According to r2SCAN+rVV10, a loss peak (mostly the C-C stretch of CH bonded to two C and Ru) in the infrared difference spectrum (after less before, reacting groups only, field normal to the surface, 20 cm-1 line width) of the step O-H* + O-Ru(EtCp)* → (O)2Ru* + EtCpH (earlier: Ru(EtCp)(dmpd) binds at O-H and loses dmpd as Hdmpd; dmpd = 2,4-dimethylpentadienyl) on SiO₂ (amorphous, surface OH: 4.1 nm⁻²) (1.5 nm² cell) (remark: not checked against measurements; one small patch, and a learned potential made the glass; the product may have lower forms) has an IR intensity loss per cell (equivalent single line of the same peak height) of 1.8 km/mol.